Computed values

| Compound | Space group | Method | Volume [Å³/atom] |
|---|---|---|---|
| TiRh6Zn5 intermetallic | Cmmm | r²SCAN | 13.4 |
| potassium protactinium neptunium sulfide (K2PaNpS4) | P2/m | r2SCAN+rVV10 | 26.3 |
| K3RbP2O7 | C2221 | r²SCAN | 17.2 |
| palladium rhodium telluride (PdRh3Te6) | R3 | r²SCAN | 23.7 |
| Zr6RuIr5 intermetallic | P2/m | r²SCAN | 17.7 |
| magnesium iridium gallium boride (Mg2Ir5GaB2) | P4/mbm | r²SCAN | 12.9 |
| Th4Sb2AsP | P2/m | r2SCAN+rVV10 | 28.9 |
| WGd3O6Cl3 | P63/m | r²SCAN | 14.7 |